Computed values

Task: estimate the TM result for a neutral V_S center (site 3 of 3) in magnesium lead sulfide MgPb4S5 (space group Immm) (30 atoms per supercell).
Answer: theoretical maximum bandgap in the neighbourhood of the Fermi energy 0.650 eV and theoretical E_LUMO − E_HOMO 0.650 eV

Task: estimate the r²SCAN result for the (110) surface of rutile MoO2 (space group P42/mnm) (13.1 Å film).
Answer: total magnetic moment per atom 0.67 μ_B/atom

Task: estimate the r²SCAN+D4 result for the (010) ordered Mg0.2Hg0.8Te surface (space group R3m) (t_film = 6.9 Å) (remark: doubtful: it includes the strain energy of another functional's geometry).
Answer: surface energy 0.29 J/m^2

Q: What does HSE06 give for the (001) monoclinic germanium dioxide surface (t_film = 7.0 Å)?
A: The surface energy is 1.19 J/m^2.

Q: What does r²SCAN give for the (11-20) surface of CaScSe2 (space group R-3m) (5.9 Å film)?
A: The electronic DOS in a window of about ±0.2 eV centered on the Fermi energy is 0.524 states/eV per atom.

Q: What does SOGGA give for a Zn_Sn center (site 1 of 2) in intermetallic AuAg12Sn3 (space group Amm2) (substituted fraction x = 1/6)?
A: The electronic DOS in a window of about ±0.4 eV centered on the Fermi energy is 0.302 states/eV per atom.

Task: estimate the r²SCAN result for Ti8Ta4CoNi3 (space group I4/mmm).
Answer: volume per atom 15.4 Å^3/atom

Q: What does MACE-MPA-0 (machine-learned potential) give for FeMn2CoNi8 (space group P-31m)?
A: The volume per atom is 11.2 Å^3/atom.

Q: What does HSE06 give for a neutral V_Ti center (site 1 of 3) in intermetallic Ti5Pt3 (space group Cmmm) (in the platinum-rich limit, using a cell of 32 atoms) (remark: doubtful: it includes the strain energy of another functional's geometry)?
A: The formation enthalpy is 1.33 eV.

Q: What does HSE06 give for Be substituting for Pt (site 2 of 2) in D024 TiPt3 (space group P63/mmc) (1 in 24)?
A: The electronic DOS in a window of about ±0.4 eV centered on the Fermi energy is 0.311 states/eV per atom.

Q: What does BLYP give for an O_F center in zinc rhenium fluoride ZnReF6 (space group R-3) (x_O = 4.17%)?
A: The total spin moment per cell is 9 μ_B and the largest local spin magnetic moment μ_spin is 2.343 μ_B.

Task: estimate the r²SCAN result for the (100) CaPdBN surface (space group P4/nmm) (t_film = 13.1 Å) (remark: doubtful: the gap is so narrow that the bands may be crossed or inverted).
Answer: theoretical minimum direct band gap 0.191 eV